Simulation summary

InGeGaTe3 in I4mm, +2% biaxial strain in the (100) plane; PET-OMat-S (machine-learned potential); volume 29.5 Å³/atom
BaPdSiGe2 in I4mm, +2% biaxial strain in the (100) plane; r²SCAN+SOC; volume 21.5 Å³/atom
V$_3$Ta in Fm$\bar{3}$m; hybrid DFT (HSE06); volume 14.4 Å³/atom
CuRhTa$_2$ in P4/mmm; DFT (r2SCAN); volume 15.2 Å³/atom
Zn$_3$CdSe$_2$Te$_2$ in R3m, uniaxial [11$\bar{2}$0] strain of +2.25%; hybrid DFT (HSE06); volume 27.7 Å³/atom
Pd$_2$In$_4$LiSr in Immm; DFT (LDA); volume 21.0 Å³/atom
CdZn4Se4Te in Imm2; DFT-PBEsol; volume 24.5 Å³/atom
Mg$_6$Ni$_3$RhCo$_2$ in Immm, (001) biaxial strain, ε = +1%; PET-MAD-S 1.6 (machine-learned potential); volume 13.8 Å³/atom